Calculated properties

| Compound | Space group | System | Functional | Remark | Result | experiment |
|---|---|---|---|---|---|---|
| Ag2 Rh1 Ti1 | I4/mmm, tetragonal | - | GGA-PBEsol | - | volume 15 Å3/atom | - |
| VGa | Cmcm | -1.5% biaxial strain in the (001) plane | CHGNet 0.3.0 (machine-learned potential) | without LO-TO splitting | maximum zone-center phonon frequency (no LO-TO splitting) 252 cm-1 | - |
| Ta3Mo3Pt2 | R32 | - | GGA-PBEsol | - | volume 16 Å3/atom | - |
| Mg1 N2 Ti1 | R-3m, rhombohedral | under 4.5 GPa pressure | HSE | - | calculated direct band gap 2.618 eV | - |
| Ga1 In1 N1 Sb1 | P4/nmm, tetragonal | - | GGA-PBEsol | - | calculated E_g 0.0 eV | - |
| Mn4 S3 Se1 | Cm, monoclinic | - | GGA-PBEsol | not the ground state | net spin moment 2.3 μB/atom | - |
| bismuth oxyiodide | C2/m, monoclinic | - | r2SCAN+D3(BJ) | - | wavenumber of the lowest-lying optical phonon at the Brillouin zone centre (negative if imaginary) 43.43 cm-1 | - |
| Au1 Cu2 Ni1 Sn8 | I4/mmm, tetragonal | - | SevenNet-l3i5 (machine-learned potential) | without LO-TO splitting | maximum zone-center phonon frequency (no LO-TO splitting) 122 cm-1 | - |
| Cd1 Mg2 S4 Zn1 | Cm, monoclinic | - | GGA-PBEsol | - | wavenumber of the lowest-lying optical phonon at the Brillouin zone centre (negative if imaginary) 52.06 cm-1; orientationally averaged electronic relative permittivity ε_r,∞ 5.053; zero-frequency electronic refractive index (directional average) 2.248 | - |
| In1 Lu1 Te2 | R3m, rhombohedral | - | PET-OMAD-S (machine-learned potential) | - | wavenumber of the lowest-lying optical phonon at the Brillouin zone centre (negative if imaginary) 54.41 cm-1 | - |
| Au2 Se3 Si1 | Cmc21, orthorhombic | - | vdW-DF3-opt2 | doubtful: it relaxed to a cell whose proportions differ from the given one's by over 8% | volume 25 Å3/atom | - |
| RbSnGaF6 | P1 | on the lattice of RbSnAlF6 | HSE | - | calculated E_g 5.7 eV | - |
| Cd2 Ge1 Sc1 | P4/mmm, tetragonal | - | DFT-LDA | - | calculated E_g 0.0 eV | - |
| AuCuInGaSe4 | I-4 | - | GGA-PBEsol | - | G_VRH 20.28 GPa; Hill-averaged Young's modulus 55.14 GPa; elastic constant C11 83.34 GPa; elastic constant C12 58.02 GPa; elastic constant C13 55.97 GPa; elastic constant C33 80.90 GPa | - |
| Cr1 Mo1 V1 W1 | P4mm, tetragonal | - | DFT-LDA | - | mean density of states in a window of roughly ±0.4 eV centred on E_F 0.594 states/eV per atom | - |
| Ba1 Ca2 O2 Sr1 Te2 | P3m1, trigonal | +1.2% equibiaxial strain in (0001) | r²SCAN | - | wavenumber of the lowest-lying optical phonon at the Brillouin zone centre (negative if imaginary) 48.49 cm-1; orientationally averaged electronic relative permittivity ε_r,∞ 4.227; zero-frequency electronic refractive index (directional average) 2.056; linear birefringence (e-ray index minus o-ray index) -0.021 | - |
| Ag2RuBr6 | R-3 | - | rVV10 | - | formation energy from the elements -0.6 eV per atom | - |
| Ge2 Mo1 Si2 Ta1 | Amm2, orthorhombic | - | SevenNet-l3i5 (machine-learned potential) | without LO-TO splitting | maximum zone-center phonon frequency (no LO-TO splitting) 391 cm-1 | - |
| beryllium selenide | P4/nmm, tetragonal | uniaxial [100] strain of -1% | HSE06+D3 | - | calculated direct band gap 3.536 eV; energy difference ΔE with respect to the unstrained lattice 0.840 meV per atom; uniaxial stress (+ tensile, − compressive) -1.349 GPa | unstrained BeSe (zincblende, F-43m): smallest direct gap 5.5 eV (direct gap at zone centre) |
| In2 La1 Pd1 Si1 | Imm2, orthorhombic | - | r2SCAN+SOC | - | mean density of states in a window of roughly ±0.2 eV centred on E_F 0.246 states/eV per atom | - |
| Sc1 Te2 | C2/m, monoclinic | - | HSE03 | - | calculated E_g 0.0 eV | - |
| pyrochlore Lu2V2O7 | Fd-3m | at 9 GPa | MACE-MPA-0 (machine-learned potential) | - | wavenumber of the lowest-lying optical phonon at the Brillouin zone centre (negative if imaginary) 67.66 cm-1 | - |
| C2 Nb4 P1 Sn1 | P-6m2, hexagonal | - | GGA-PBEsol | - | intrinsic resistivity at 300 K 21 uOhm cm | - |
| Ga2 Nb1 Ti1 | P4/mmm, tetragonal | - | PET-OMAD-S (machine-learned potential) | without LO-TO splitting | maximum zone-center phonon frequency (no LO-TO splitting) 279 cm-1 | - |